monoclinic Fe1 H1 O4 V1 (#9) by r2SCAN+U → current spin polarization P (maximized over direction) 0.0 %, maximal altermagnetic spin-splitting energy 0.00 eV, average altermagnetic spin splitting 0.000 eV, energy gain of the most stable altermagnetic configuration over the lowest non-altermagnetic one -3.4 meV per magnetic atom
BaFe2OSe2 (P4/mmm) by DFT-r2SCAN → current spin polarization P (maximized over direction) 0.0 %, maximal altermagnetic spin-splitting energy 0.00 eV, average altermagnetic spin splitting 0.000 eV, energy gain of the most stable altermagnetic configuration over the lowest non-altermagnetic one -21.2 meV per magnetic atom
tetragonal Cu4 O3 (#141) by DFT-r2SCAN → current spin polarization P (maximized over direction) 0.0 %, maximal altermagnetic spin-splitting energy 0.00 eV, average altermagnetic spin splitting 0.000 eV, energy gain of the most stable altermagnetic configuration over the lowest non-altermagnetic one -8.8 meV per magnetic atom
KNiBr3 (Pnma) by r2SCAN+U+rVV10 → current spin polarization P (maximized over direction) 0.0 %, maximal altermagnetic spin-splitting energy 0.00 eV, average altermagnetic spin splitting 0.000 eV, energy gain of the most stable altermagnetic configuration over the lowest non-altermagnetic one -0.3 meV per magnetic atom
tetragonal Mn1 O4 Sb1 (#109) by r2SCAN+U → current spin polarization P (maximized over direction) 0.0 %, maximal altermagnetic spin-splitting energy 0.00 eV, average altermagnetic spin splitting 0.000 eV, energy gain of the most stable altermagnetic configuration over the lowest non-altermagnetic one -49.3 meV per magnetic atom
Sc2FeCoC2 (P42/mcm) by DFT-r2SCAN → current spin polarization P (maximized over direction) 0.0 %, maximal altermagnetic spin-splitting energy 0.00 eV, average altermagnetic spin splitting 0.000 eV, energy gain of the most stable altermagnetic configuration over the lowest non-altermagnetic one -49.1 meV per magnetic atom
monoclinic Fe1 H2 Mn1 O4 (#4) by r2SCAN+U → current spin polarization P (maximized over direction) 0.0 %, maximal altermagnetic spin-splitting energy 0.00 eV, average altermagnetic spin splitting 0.000 eV, energy gain of the most stable altermagnetic configuration over the lowest non-altermagnetic one -31.2 meV per magnetic atom
MnP-type FeS (#62) by DFT-r2SCAN → current spin polarization P (maximized over direction) 70 %, maximal altermagnetic spin-splitting energy 0.58 eV, average altermagnetic spin splitting 0.073 eV, energy gain of the most stable altermagnetic configuration over the lowest non-altermagnetic one 159.2 meV per magnetic atom